HSE run on chi-WCo3, ε_[0001] = -2%, uniaxial (remark: doubtful) finished: energy relative to the unstrained cell = 7.185 meV/atom, uniaxial stress, positive in tension = -9.699 GPa